* RbCdCl₃ [Pnma, orthorhombic], O_Cl, 4c site (0.47, 0.25, 0.1), most favorable growth conditions for this defect: r2SCAN+rVV10 with HSE06 band edges midgap formation energy 1.32 eV
* Ag₃Hf₂F₁₄ [P-1, triclinic], (110) slab, top layer F, then Ag: r2SCAN Ag magnetic moment (topmost sites, within atomic spheres) 0.39 Bohr magnetons
* CaFe2O4-type CaCo₂O₄, Hᵢ: HSE06 (0/+) thermodynamic transition level above the valence band edge 1.82 eV, (0/+) thermodynamic transition level below the conduction band edge 1.74 eV
* LuWO₄ [P2/c, monoclinic], (11-1) slab, top layer O, then 2 O: r2SCAN+U W magnetic moment (topmost sites, within atomic spheres) 0.37 Bohr magnetons